First-principles data

At the r²SCAN+rVV10 level, the tetragonal MoO2(001)/cubic LiCl(100) interface (remark: this method failed a lab check: work of separation) shows an ideal work of separation of 1.31 J/m2.

According to r²SCAN+rVV10 with HSE06 band edges, cubic Ge(100) contacted by hexagonal C(0001) (remark: this method failed a lab check: a barrier's change between two metals on one substrate) has an electron injection barrier of 0.78 eV and a hole injection barrier of -0.11 eV.

At the r²SCAN+rVV10 level, Zn(0001) on Al2O3(01−12) (corundum structure) (remark: this method failed a lab check: a work of adhesion's change between two substrates) shows an ideal work of separation of 0.72 J/m2, a work of adhesion (limited to the metal's work of cohesion) of 0.72 J/m2 and a contact angle of 76 °.

At the r²SCAN+rVV10 with HSE06 band edges level, cubic AlP(110) with an orthorhombic YF3(010) overlayer shows a VBO (film relative to the substrate) of -5.59 eV and a CBO (film relative to the substrate) of 2.46 eV.

According to r²SCAN+rVV10, the hexagonal LiO(11-20)/cubic K3AuO(110) interface has an ideal work of separation of 0.80 J/m2, a shortest distance across the interface of 1.84 Å and a dipole potential step across the interface of 2.54 eV.

According to r²SCAN with HSE06 band edges, the ZrCo2/ZnO(0001) metal-semiconductor junction (remark: this method failed its lab check) has an electron injection barrier of -0.91 eV and a hole injection barrier of 3.41 eV.

At the dielectric-dependent PBE0 level, a Ga2AsSb channel with an AlLaO3 dielectric (remark: a learned potential made the glass; this method failed its lab check) shows a calculated E_g of the dielectric of 6.144 eV.

At the r²SCAN+rVV10 level, the rhombohedral Ni3S2(01-12)/rhombohedral Bi2Se3(0001) interface (remark: this method failed a lab check: work of separation) shows an ideal work of separation of 1.20 J/m2.

At the r2SCAN level, ScGa3 on ZnO(000-1) shows a specific interfacial energy of -4.04 J/m2.

At the r²SCAN+rVV10 level, I4/mmm Sr2TiO4(001) on I-4 ZnGa2Se4(100) shows an ideal work of separation of 0.32 J/m2, a shortest distance across the interface of 2.97 Å and a dipole potential step across the interface of -0.73 eV.

According to HSE06 + SOC, AlN/In0.0625Al0.625Ga0.3125N on AlN(0001) (remark: this method failed a lab check: barrier for holes) has a VBO (first layer relative to the second layer) of -0.428 eV.

At the r²SCAN+rVV10 with HSE06 band edges level, trigonal Ge2Sb2Te5(0001) contacted by cubic LaSe(100) (remark: this method failed a lab check: a barrier's change between two metals on one substrate) shows an electron injection barrier of -0.24 eV and a hole injection barrier of 0.57 eV.

At the r2SCAN level, AgCo on amorphous Al2O3 (remark: a learned potential made the glass) shows a work function of the separated electrode of 4.106 eV and an unrelaxed work of adhesion of 0.591 J/m2.

At the r²SCAN+rVV10 with HSE06 band edges level, a MoTe2/PtS2 van der Waals heterostructure (remark: this method failed a lab check: barrier for holes) shows a VBO (bottom layer relative to the top layer) of -1.665 eV.

At the r2SCAN level, TiAl3 on 6H-SiC(000-1) shows a specific interfacial energy of 1.61 J/m2.

According to r²SCAN+rVV10 with HSE06 band edges, rhombohedral NaRhO2(0001) contacted by hexagonal AlTi4N3(0001) (remark: this method failed a lab check: a barrier's change between two metals on one substrate) has an electron injection barrier of 2.07 eV and a hole injection barrier of 1.17 eV.